Calculated properties

Within DFT (r2SCAN), orthorhombic Ta-Ir-Au compound TaIrAu [Imm2] is found to have a shear modulus of 100 GPa, a Young's modulus of 265 GPa, a Poisson ratio of 0.32, a density of 19.5 g/cm³, a hydrostatic bulk modulus of 242 GPa and a universal anisotropy index of 1.2.